Calculated properties

| compound | symmetry | system | theory | electron affinity (EA) [eV] |
|---|---|---|---|---|
| Cd2HgO3 | R-3m | (11-20) surface, 3.4 Å film | r2SCAN+rVV10 | 4.09 |